DFT results

Formula  Space group  Theory  Remark  ΔE_mix vs. R3m CdSe and R3m CdTe [meV/atom]
Cd6Te5Se  Cm  LDA  doubtful: it includes the strain energy of another functional's geometry  7.720
Cd3Te2Se  Cm  r²SCAN0  -  13.92